DFT results

Q: What does EAM (force field) give for Zr10PdPt (C2/m)?
A: The incompressibility is 113 GPa.

Q: What does PBEsol give for Ba4Bi2CdN2Sr (Cmmm, no. 65)?
A: The incompressibility is 44 GPa.

Task: estimate the LDA result for Hf2NbTl (Cmcm, no. 63).
Answer: theoretical E_g 0.00 eV

Task: estimate the HSE06 result for Cu2Sn2Te3 (P21/c, no. 14).
Answer: near-Fermi-level density of states (DOS, window half-width ≈ 0.4 eV) 0.149 states/eV per atom

Q: What does r2SCAN give for AgAlTe4Zr (I-4, no. 82)?
A: The formation energy per atom is -0.54 eV per atom.

Q: What does PBEsol give for C4MoNb3V2 (P3m1, no. 156)?
A: The atomic volume is 11.9 Å³ per atom.

Task: estimate the HSE06 result for Ba2Fe3O9Sr (P-3m1, no. 164) (sheared by +1.5% between the [11-20] and [1-100] axes).
Answer: theoretical E_g 0.00 eV

Q: What does LDA give for FeGeMn (P63/mmc, no. 194) (pressurized to 6 GPa)?
A: The net magnetization is 0.87 Bohr magnetons per atom.